DFT results

TaNbN2 [Imm2]; DFT-PBEsol; hole effective mass (harmonic mean over directions): 0.160 mₑ
monoclinic BaCdSr<sub>2</sub>Te<sub>4</sub> [P2/m, monoclinic]; WC; hole effective mass (harmonic mean over directions): 0.251 mₑ
15R-SiC [R3m], +0.8% uniaxial strain along [1-100]; DFT-r2SCAN; hole effective mass (harmonic mean over directions): 0.594 mₑ; strain energy E<sub>s</sub>: 1.002 meV/atom; stress along the uniaxial loading direction (positive for tension): 3.965 GPa; vs experiment: unstrained SiC (alpha, wurtzite, P63mc): hole mass = 1 m_e (300 K)
orthorhombic CdCu<sub>2</sub>Se<sub>2</sub>SiTe<sub>2</sub> [Fmm2, orthorhombic]; DFT-r2SCAN; hole effective mass (harmonic mean over directions): 0.274 mₑ
tetragonal C<sub>4</sub>CdCoN<sub>4</sub>Se<sub>4</sub> [I-4, tetragonal]; DFT-PBEsol (remark: doubtful); hole effective mass (harmonic mean over directions): 2.589 mₑ
rhombohedral In<sub>2</sub>SSe<sub>2</sub> [R3m, rhombohedral]; r2SCAN+D3(BJ); hole effective mass (harmonic mean over directions): 0.709 mₑ
orthorhombic SiH$_3$BrClF [Pnma]; r2SCAN+rVV10 (remark: doubtful); hole effective mass (harmonic mean over directions): 3.288 mₑ
C4H6Cl10Si4 [P-1]; r2SCAN+D3(BJ) (remark: doubtful: the cell isn't fully relaxed); hole effective mass (harmonic mean over directions): 2.025 mₑ
trigonal C<sub>8</sub>Si<sub>5</sub>Zr<sub>3</sub> [P3m1, trigonal]; DFT (LDA); hole effective mass (harmonic mean over directions): 0.335 mₑ
TlMgSbBr6 [P312], at 2 GPa; v2-sregTM; hole effective mass (harmonic mean over directions): 1.823 mₑ
triclinic C<sub>4</sub>H<sub>5</sub>N<sub>3</sub>O<sub>5</sub> [P-1, triclinic]; DFT (LDA) (remark: doubtful); hole effective mass (harmonic mean over directions): 3.569 mₑ
orthorhombic MoTe<sub>8</sub>W<sub>3</sub> [Imm2, orthorhombic]; rev-vdW-DF2 (remark: doubtful); hole effective mass (harmonic mean over directions): 0.523 mₑ
Ga4TeSe3 [P63mc], +1.5% uniaxial strain along [1-100]; rev-vdW-DF2 (remark: doubtful: the gap is so narrow that the bands may be inverted); hole effective mass (harmonic mean over directions): 0.103 mₑ
monoclinic AlGa<sub>2</sub>P<sub>3</sub> [Cm, monoclinic]; WC; hole effective mass (harmonic mean over directions): 0.310 mₑ
K5AgO2Se [P4/mmm], +1% uniaxial strain along [001]; PBEsol+D3 (remark: doubtful); hole effective mass (harmonic mean over directions): 2.219 mₑ
cubic GeLiLuNi [F-43m, cubic]; EV93; hole effective mass (harmonic mean over directions): 0.282 mₑ